r²SCAN gives tetragonal CaIrLaSr2 (#123) a mean Bader charge (Sr) of 1.12 e, a mean Bader charge (Ca) of -0.57 e, a mean Bader charge (La) of 0.78 e and a mean Bader charge (Ir) of -2.46 e.
r²SCAN gives Mg2AgAl2 (C2/m) a mean Bader charge (Mg) of 1.48 e, a mean Bader charge (Ag) of -1.94 e and a mean Bader charge (Al) of -0.52 e.
r²SCAN predicts that Zr6Os7Ga16 (Fm-3m) has a mean Bader charge (Zr) of 1.51 e, a mean Bader charge (Os) of -1.48 e and a mean Bader charge (Ga) of 0.08 e.
r2SCAN+rVV10 gives orthorhombic FrGdMnSe3 (#63) a mean Bader charge (Fr) of 0.81 e, a mean Bader charge (Gd) of 1.85 e, a mean Bader charge (Mn) of 1.03 e and a mean Bader charge (Se) of -1.23 e.
r²SCAN predicts that cubic FeHfMnZr (#216) has a mean Bader charge (Hf) of 0.99 e, a mean Bader charge (Zr) of 1.15 e, a mean Bader charge (Mn) of -0.90 e and a mean Bader charge (Fe) of -1.24 e.
r²SCAN predicts that double perovskite LiNd2O6Os has a mean Bader charge (Li) of 0.91 e, a mean Bader charge (Nd) of 2.22 e, a mean Bader charge (Os) of 2.25 e and a mean Bader charge (O) of -1.27 e.
r²SCAN predicts that tetragonal GaRu2Sc3 (#123) has a mean Bader charge (Sc) of 1.48 e, a mean Bader charge (Ru) of -1.65 e and a mean Bader charge (Ga) of -1.16 e.
r²SCAN gives filled skutterudite P12Ru4Tb a mean Bader charge (Tb) of 1.82 e, a mean Bader charge (Ru) of 0.05 e and a mean Bader charge (P) of -0.17 e.
r2SCAN+rVV10 gives triclinic K3Os(SO2)(CN)4·H2O (#2) a mean Bader charge (K) of 0.88 e, a mean Bader charge (Os) of 1.04 e, a mean Bader charge (C) of 0.79 e, a mean Bader charge (O) of -1.33 e, a mean Bader charge (N) of -1.49 e and a mean Bader charge (H) of 0.61 e.
r²SCAN gives tetragonal Ag2SnSr5 (#140) a mean Bader charge (Sr) of 1.21 e, a mean Bader charge (Ag) of -1.70 e and a mean Bader charge (Sn) of -2.65 e.
r²SCAN predicts that orthorhombic BiCa2NbO6 (#36) has a mean Bader charge (Ca) of 1.62 e, a mean Bader charge (Bi) of 1.89 e, a mean Bader charge (Nb) of 2.63 e and a mean Bader charge (O) of -1.29 e.
r²SCAN predicts that orthorhombic Fe3Ir2Rh3 (#47) has a mean Bader charge (Fe) of 0.74 e, a mean Bader charge (Rh) of -0.28 e and a mean Bader charge (Ir) of -0.69 e.
r²SCAN predicts that SrPtSn2 (Immm) has a mean Bader charge (Sr) of 1.38 e, a mean Bader charge (Pt) of -1.42 e and a mean Bader charge (Sn) of 0.02 e.
r²SCAN gives Sr5Ge2P (I4/mcm) a mean Bader charge (Sr) of 1.26 e, a mean Bader charge (Ge) of -1.89 e and a mean Bader charge (P) of -2.17 e.
r²SCAN gives hexagonal CuPd3Sr2 (#194) a mean Bader charge (Sr) of 1.30 e, a mean Bader charge (Pd) of -0.79 e and a mean Bader charge (Cu) of -0.22 e.
r²SCAN gives Au2SbP2 (C2/m) a mean Bader charge (Au) of -0.12 e, a mean Bader charge (Sb) of 0.51 e and a mean Bader charge (P) of -0.14 e.
r²SCAN predicts that hexagonal P3PdSr2Zn2 (#194) has a mean Bader charge (Sr) of 1.43 e, a mean Bader charge (Pd) of -0.54 e, a mean Bader charge (Zn) of 0.63 e and a mean Bader charge (P) of -1.20 e.
r²SCAN predicts that orthorhombic Co6NiPt5 (#71) has a mean Bader charge (Co) of 0.51 e, a mean Bader charge (Ni) of 0.10 e and a mean Bader charge (Pt) of -0.63 e.
r²SCAN predicts that K2CdSiO4 (Pca21) has a mean Bader charge (K) of 0.85 e, a mean Bader charge (Cd) of 1.26 e, a mean Bader charge (Si) of 3.29 e and a mean Bader charge (O) of -1.56 e.
r²SCAN predicts that monoclinic Al11CaRu (#12) has a mean Bader charge (Ca) of 1.33 e, a mean Bader charge (Ru) of -4.52 e and a mean Bader charge (Al) of 0.29 e.
r2SCAN+rVV10 predicts that triclinic C16H11NO2 (#2) has a mean Bader charge (C) of 0.15 e, a mean Bader charge (H) of 0.13 e, a mean Bader charge (O) of -1.24 e and a mean Bader charge (N) of -1.34 e.
r²SCAN gives CeAgVO5 (C2/c) a mean Bader charge (Ag) of 0.72 e, a mean Bader charge (Ce) of 2.46 e, a mean Bader charge (V) of 2.27 e and a mean Bader charge (O) of -1.09 e.
r2SCAN+rVV10 predicts that rhombohedral IOTh (#166) has a mean Bader charge (Th) of 2.17 e, a mean Bader charge (O) of -1.44 e and a mean Bader charge (I) of -0.65 e.
r2SCAN+U gives BaCu(CO3)F2 (P63/m) a mean Bader charge (Ba) of 1.74 e, a mean Bader charge (Cu) of 1.33 e, a mean Bader charge (C) of 2.38 e, a mean Bader charge (O) of -1.29 e and a mean Bader charge (F) of -0.78 e.